Computed values

When Ta3WB4 in Amm2 is calculated with r2SCAN, the mean atomic volume is 11.0 A^3/atom.
We ran r2SCAN+rVV10 on trigonal TaMg<sub>2</sub>N<sub>2</sub> in P-3m1, trigonal and found that its mean atomic volume is 12.4 A^3/atom.
When monoclinic CrAuTe<sub>4</sub> in P2/m, monoclinic is calculated with r2SCAN+rVV10, the mean atomic volume is 27.7 A^3/atom.
We ran r2SCAN on orthorhombic AgCaGe<sub>2</sub> in Pnma, orthorhombic and found that its mean atomic volume is 21.3 A^3/atom.